{"formula": "h-BN-like AlN with 25% Dy substitution on the cation sublattice, layers constrained to be planar", "case": "stress-free, one quasi-random Al36Dy12N48 cell", "xc": "r2SCAN+rVV10", "average effective coordination number of Al": 4.1, "average bond distance of Al to its bonded neighbors [angstrom]": 1.959, "average effective coordination number of Dy": 4.7, "average bond distance of Dy to its bonded neighbors [angstrom]": 2.242, "average effective coordination number of N": 3.9, "average bond distance of N to its bonded neighbors [angstrom]": 1.996}
{"formula": "monoclinic Hf0.75Zr0.25O2, space group P21/c, doped with aluminum (6.25% of cation sites) and containing 1.56% compensating oxygen vacancies", "case": "stress-free, one quasi-random Hf23Zr7Al2O63 cell", "xc": "r2SCAN+rVV10", "average effective coordination number of Al": 5.2, "average bond distance of Al to its bonded neighbors [angstrom]": 1.923, "average effective coordination number of Hf": 6.6, "average bond distance of Hf to its bonded neighbors [angstrom]": 2.120, "average effective coordination number of Zr": 6.5, "average bond distance of Zr to its bonded neighbors [angstrom]": 2.124}
{"formula": "Ca+Hf co-substituted Al0.67Sc0.33N in the zinc blende structure (cation site fractions: Ca 8.33%, Hf 8.33%)", "case": "stress-free, one quasi-random Al24Sc16Hf4Ca4N48 cell", "xc": "r2SCAN+rVV10", "average effective coordination number of Al": 4.0, "average bond distance of Al to its bonded neighbors [angstrom]": 1.923, "average effective coordination number of Sc": 3.9, "average bond distance of Sc to its bonded neighbors [angstrom]": 2.080, "average effective coordination number of Ca": 4.0, "average bond distance of Ca to its bonded neighbors [angstrom]": 2.295}
{"formula": "rock-salt AlN co-doped with 8.33 at.% Ca and 8.33 at.% Sn (cation basis)", "case": "stress-free, one quasi-random Al40Ca4Sn4N48 cell", "xc": "r2SCAN+rVV10", "average effective coordination number of Al": 5.7, "average bond distance of Al to its bonded neighbors [angstrom]": 2.048, "average effective coordination number of Sn": 5.8, "average bond distance of Sn to its bonded neighbors [angstrom]": 2.134, "average effective coordination number of Ca": 5.9, "average bond distance of Ca to its bonded neighbors [angstrom]": 2.248}
{"formula": "zinc-blende Al0.67Sc0.33N co-doped with 2.08% Si on the cation sublattice and 2.08% C on the anion sublattice", "case": "stress-free, one quasi-random Al31Sc16SiCN47 cell", "xc": "r2SCAN+rVV10", "average effective coordination number of Al": 4.0, "average bond distance of Al to its bonded neighbors [angstrom]": 1.913, "average effective coordination number of Sc": 4.0, "average bond distance of Sc to its bonded neighbors [angstrom]": 2.073, "average effective coordination number of Si": 4.0, "average bond distance of Si to its bonded neighbors [angstrom]": 1.811}
{"formula": "rock-salt AlN co-doped with 4.17 at.% Ca and 4.17 at.% Sn (cation basis)", "case": "stress-free, one quasi-random Al44Ca2Sn2N48 cell", "xc": "r2SCAN+rVV10", "average effective coordination number of Al": 5.9, "average bond distance of Al to its bonded neighbors [angstrom]": 2.034, "average effective coordination number of Sn": 6.0, "average bond distance of Sn to its bonded neighbors [angstrom]": 2.123, "average effective coordination number of Ca": 6.0, "average bond distance of Ca to its bonded neighbors [angstrom]": 2.227}
{"formula": "layered hexagonal (held flat) Al0.75Sc0.25N with P on 2.08% of the anion sites", "case": "stress-free, one quasi-random Al36Sc12PN47 cell", "xc": "r2SCAN+rVV10", "average effective coordination number of Al": 4.4, "average bond distance of Al to its bonded neighbors [angstrom]": 1.964, "average effective coordination number of Sc": 4.8, "average bond distance of Sc to its bonded neighbors [angstrom]": 2.113, "average effective coordination number of N": 4.4, "average bond distance of N to its bonded neighbors [angstrom]": 1.992}